Simulation summary

According to DFT (r2SCAN), tetragonal Ag2CdSiTe4 (#121) (on the lattice of Ag2ZnSiTe4) has an avg. NN distance r_NN of 2.604 Å and an average Cd-site bond length (4 nearest neighbors) of 2.809 Å.